Computed values

Within r2SCAN meta-GGA, Sr2Rh2Si [C2/c] is found to have a volume-normalized absorption cross section of a small nanosphere in water (400–700 nm) of 20 μm²/μm³ and a volume-normalized absorption cross section of a small nanosphere in water (700–1350 nm) of 5.2 μm²/μm³. Within r2SCAN meta-GGA, Sc3HfAs4 [Cmmm] is found to have a volume-normalized absorption cross section of a small nanosphere in water (400–700 nm) of 12 μm²/μm³ and a volume-normalized absorption cross section of a small nanosphere in water (700–1350 nm) of 8.0 μm²/μm³.